compound; method; remark; static relative permittivity
amorphous Sn80In12Si8 oxide; r²SCAN; a learned potential made the glass; 14.0
non-crystalline Zr0.35Hf0.34Lu0.31O0.76N0.73; r²SCAN; a learned potential made the glass; 23.9